Formula & Symmetry & Theory & Electron effective mass m* [m_e] \\
\hline
KTlO2 & R-3m & r2SCAN & 0.33 \\